Simulation summary

Task: estimate the r2SCAN result for an H atom (of a hydroxyl; nearest O at 0.978 and 1.88 Å; its O has Ga at 1.91 Å (which has 5 O), Ga at 1.95 Å (5 O)) at interstitial H (charge +1; as a hydroxyl; nearest metals Ga at 2.4 Å, In at 2.5 Å, Ga at 2.5 Å, In at 2.6 Å and In at 3.3 Å) in a-In-Ga-O (cation ratio In:Ga = 3:1) (remark: such values missed their lab check, which had only other elements; a learned potential made the glass).
Answer: quadrupole coupling C_Q of ²H 0.244 MHz and field-gradient asymmetry η 0.10

Task: estimate the PBE0-D3(BJ) on r²SCAN+rVV10 geometries result for the reaction C=C + H2O → C(OH)-CH of one molecule with one C=C bond in amorphous carbon hydrogenated to 36 at.% H (model composition C96H54) (at one 1.34 Å bond picked as typical, with the attacked C bonded to 1 H and 2 C, and the double bond's other C to 1 H and 2 C at angles of 119° and 121° to the bond) (remark: the same calculation in r2SCAN+rVV10 missed its lab check on reaction energies; the glass is a bond-switching model).
Answer: reaction energy (from the free gas and the empty glass, negative if favourable) 0.31 eV

Task: estimate the HSE06 result for a native silicon interstitial in α-quartz SiO2 (P3221) (charge +3, spin 1/2, about C1 symmetry, nucleus: O with 3 Si at 1.72 to 1.78 Å, 1.78 Å from the atom with the most spin) (remark: this charge is never the stable one).
Answer: principal ¹⁷O hyperfine value (smallest in size) -50.6 MHz, principal ¹⁷O hyperfine value (middle in size) -51.1 MHz, principal ¹⁷O hyperfine value (largest in size) -75.9 MHz and core-polarization part of the isotropic ¹⁷O hyperfine coupling 5.54 MHz

Task: estimate the LAK on r²SCAN geometries result for an In atom (bonded to 5 O; 3.75 Å from the defect) at an O vacancy (charge 0; the missing O was bonded to 1 In, 1 Ga and 2 Zn; nearest metals Ga at 1.7 Å, Zn at 1.9 Å, Zn at 2.0 Å, In at 2.9 Å and Ga at 3.2 Å) in amorphous indium gallium zinc oxide with an atomic ratio of In:Ga:Zn = 4:2:3 (remark: such values missed their lab check, which had only other elements; a learned potential made the glass).
Answer: quadrupole coupling C_Q of ¹¹⁵In 205 MHz

Q: What does ωB97M-V//ωB97X-D3(BJ) give for gaseous GaMe2(NHtBu) (name: (tert-butylamido)dimethylgallium)?
A: The vertical ionization energy is 8.26 eV.

Q: What does transition-state theory with Eckart tunneling on ωB97M-V//ωB97X-D3(BJ) give for the gas-phase reaction between SnCl2 and atomic H yielding SnCl and HCl by abstraction (remark: overstated, as the saddle lies below the reactants)?
A: The log10 of the reaction probability per collision (100 °C, high-pressure limit) is -1.2, the log10 of the reaction probability per collision (200 °C, high-pressure limit) is -1.4, the log10 of the reaction probability per collision (300 °C, high-pressure limit) is -1.5 and the log10 of the reaction probability per collision (400 °C, high-pressure limit) is -1.6.

Task: estimate the PBE0-D3(BJ)//ωB97X-D3(BJ) result for the gas-phase reaction CoCp(CO)2 + C6H5OH → Co(OC6H5)(CO)2 + CpH (second reactant: a molecular model of a phenolic hydroxyl; surface modeled: an oxidised carbon mask, or a resist) (remark: not checked against measurements; the saddle lies below the separated products).
Answer: activation enthalpy at 298 K (from separated reactants, triplet path) 84.6 kJ/mol

Q: What does B2GP-PLYP-D3(BJ)//ωB97X-D3(BJ) give for gaseous MoHCl2⁺ (triplet, cation of: dichlorohydridomolybdenum) (remark: the singlet is spin-contaminated, so the true gap is probably about twice this)?
A: The electronic energy of the singlet relative to the triplet is 0.29 eV.

Q: What does r2SCAN give for Mg on Nb's site at the top of the slip by 1/2[1-11] on (110) in Nb (Im-3m) (remark: not checked against measurements)?
A: The segregation energy (on the site nearest the fault plane, negative if bound) is -0.076 eV and the change in the fault energy per 1% of sites (estimated for a dilute random solution) is 2.3 mJ/m².

Q: What does rev-vdW-DF2//r²SCAN+rVV10 give for bis(ethylcyclopentadienyl)ruthenium adsorbed on a full inhibitor layer of dichlorodimethylsilane (bound by SiMe2Cl2 → SiC2H6Cl* + Cl*; 1.7 per nm²) on clean (100) surface of TiN (1.78 nm² supercell) (remark: not checked against measurements)?
A: The molecular adsorption energy (negative if bound) is -0.83 eV.

Q: What does rev-vdW-DF2 give for (CH3)3CNH2/Mo(321) (remark: this method missed its lab check)?
A: The adsorption energy (negative if bound) is -1.56 eV and the formation energy (against CH4(g), NH3(g) and H2(g)) is 1.04 eV.

Task: estimate the optB88-vdW//rev-vdW-DF2 result for the elementary step CHCHCCCH2CHC* + O* → CCHCH2CCCHC* + OH* on Ir(111) (remark: the same calculation in rev-vdW-DF2 missed its lab check; a much lower path may exist).
Answer: activation barrier from the separately adsorbed reactants 1.77 eV